{"formula": "F5H5Hg4O4", "sg": "P2_1", "xc": "r2SCAN+rVV10", "incompressibility [GPa]": 31}
{"formula": "dihafnium sulfide (Hf2S)", "sg": "P6_3/mmc", "xc": "r²SCAN", "incompressibility [GPa]": 140}